Simulation summary

Compound & Case & Functional & Remark & He ion energy at which the maximum energy transfer equals the threshold recoil energy [eV] & Ne ion energy at which the maximum energy transfer equals the threshold recoil energy [eV] & Ar ion energy at which the maximum energy transfer equals the threshold recoil energy [eV] & Kr ion energy at which the maximum energy transfer equals the threshold recoil energy [eV] & Xe ion energy at which the maximum energy transfer equals the threshold recoil energy [eV] & Electron beam energy at the knock-on threshold [keV] \\
\hline
Si(111) with singly terminated top-layer atoms (2.6 per nm² carrying Br instead of H, any others keeping H) & recoil ejection of Br from the surface, 1.15 nm² slab at 0 K, outermost Br launched along the outward normal, 1 bond to substrate Si & r2SCAN molecular dynamics & this method missed its lab check on differences between elements' cohesive energies; from the kinematics of one elastic head-on hit from behind, so not a sputtering threshold & 25.8 & 7.27 & 5.26 & 4.68 & 4.97 & 149 \\
fluorinated monoclinic HfO2(001), with 7.6 bridging F per nm² & recoil ejection of O from the surface, kick along the outward normal to the O atom, which has 2 O-Hf bonds to the surface and lies 0.21 Å below the highest atom, 1.06 nm² cell at 0 K & r2SCAN molecular dynamics & not checked against measurements; from the kinematics of one elastic head-on hit from behind, so not a sputtering threshold & 16.2 & 10.5 & 12.7 & 19.3 & 26.8 & 70.7 \\